| crystal | case | method | net spin magnetization summed over all Be sites [electrons] | net spin magnetization summed over all C sites [electrons] | net spin magnetization summed over all F sites [electrons] | net spin magnetization summed over all Si sites [electrons] |
|---|---|---|---|---|---|---|
| 4H-silicon carbide | beryllium–fluorine complex (Be_Si–F_i), 4H host, h site of the Si sublattice, 0 charge state, spin-1/2, near-Cs symmetry | DD-PBE0 on HSE06 geometries | 0.04 | 0.88 | 0.03 | 0.05 |